DFT results

| compound | symmetry | functional | energy of formation [eV/atom] |
|---|---|---|---|
| Rb-Au compound Rb3Au7 | Cmmm | DFT-r2SCAN | -0.31 |
| CaMn2O4 (calcium manganese oxide) | I4_1/a | r2SCAN+U+rVV10 | -2.41 |